## scandia (#160), -1.2% axial strain in the [11-20] direction
PBEsol results
average Poisson strain: 0.476 %

## BaAl2HfO6 (#155)
PBE results
hole conductivity effective mass (directional harmonic mean): 1.105 m_0